First-principles data

Compound, Symmetry, Case, Theory, Remark, Result
a-WO3 surface (4.1 OH nm⁻²) representing the native oxide of tungsten, -, "reaction O-H* + MoO2Cl2 → O-MoO2Cl* + HCl at a full inhibitor layer of bis(dimethylamino)dimethylsilane (bound by SiMe2(NMe2)2 + 2 H* → SiC4H13N* + C2H7N; 2.0 per nm²), less one molecule per cell,, 1.46 nm² supercell", HSE06-D3(BJ)//r²SCAN+rVV10, "not checked against measurements; from a constrained structure, not a true saddle; one patch of a glass that a learned potential made", "transition-state level, with the zero of energy at the separated reactants -1.00 eV; energy barrier with respect to the adsorbed state 0.45 eV; transition-state destabilization by the inhibitor (positive if raised), inhibited minus uninhibited surface at their respective best sites -0.68 eV"
GaP, F-43m, "interstitial Li at the intrinsic stacking fault on (111), charge +1", HSE06 on r²SCAN geometries (VASP), not checked against measurements; uncertain by about 0.005 eV from the potential step across the fault, "minimum segregation energy over sites in the planar fault, for the side of the polar fault on which the defect has the lower energy, negative if bound to the fault 0.009 eV; dopant segregation energy at the most favorable site near the fault, taken from the side of the polar fault with the lower dopant energy, negative values meaning segregation is favored -0.005 eV"
"silanol-terminated alpha-quartz SiO2 (0001) surface, 9.7 OH nm⁻², all geminal", -, "etch step (*O)2SiF(OH) + HF(g) + HF(g) → (*O)SiF2(OH) + *OH + HF(g) (HF breaking the Si-O back bond, with a second HF as the proton's relay), 1.44 nm² surface cell", rev-vdW-DF2//r²SCAN+rVV10, not checked against measurements, "combined adsorption energy of the two reactant molecules before reaction (negative = exothermic) -1.10 eV; energy of reaction between the separated reactants and the separated products 0.00 eV; energy of the separated products relative to the separated reactants, at the most favourable site found -0.25 eV; final-state energy before desorption, relative to the separated reactants -0.50 eV"
Ru (ruthenium), P6_3/mmc, "interstitial chlorine (Cl_i) diffusion, fastest diffusion direction, nearly isotropic, p(HCl) = p(H2) = 1 bar, assuming a dilute solution and no compound formation", PBEsol + harmonic transition-state theory on rescaled r²SCAN geometries and vibrations, "not checked against measurements; the small cell strains the interstitial, raising its energy; the small cell strains the saddle, raising its energy", common logarithm of the permeability coefficient in atoms per metre per second at 100 °C -98.0; common logarithm of the permeability coefficient in atoms per metre per second at 400 °C -46.8; common logarithm of the permeability coefficient in atoms per metre per second at 800 °C -22.9